First-principles data

optB88-vdW//rev-vdW-DF2 predicts that adsorbed atomic Cl on Si-terminated Mo3Si(110) precovered with 5.9 × 10¹⁴ O atoms/cm² (slab cell with a surface area of 1.35 nm²) (remark: the same calculation in rev-vdW-DF2 missed its lab check on clean surfaces) has a surface binding energy of the adsorbate, Eb (negative if bound) of -3.41 eV and an E_ads − E_ads(clean surface), positive if weaker of -0.10 eV.
HISS predicts that the point defect Sc_B in cubic BAs (total spin moment of 1 μB in the +1 charge state and 0 μB in the 0 charge state) (remark: it has rearranged away from the named sites; one vibration describes it poorly; from an extrapolated curve; such values missed their lab check) has an electron–phonon coupling strength (Huang–Rhys factor) in charge state +1, from the geometry of charge state 0 of 33.
rev-vdW-DF2 gives COOH adsorbed on Ru(0001) already carrying 5.9 O adatoms per square nanometre (slab cell with a surface area of 1.02 nm²) (remark: this method missed its lab check on clean surfaces) a formation energy referenced to gas-phase H2O, CH4 and H2 of 1.23 eV and an E_ads − E_ads(clean surface), positive if weaker of 0.21 eV.
HSE06+D3(BJ)//r2SCAN+rVV10 gives one adsorbed Co atom on the bare (10-10) surface of AlN (without surface reaction) (remark: the same calculation in r2SCAN+rVV10 missed its lab check) an Eb = E_slab + E_atom − E_slab+atom of 2.34 eV.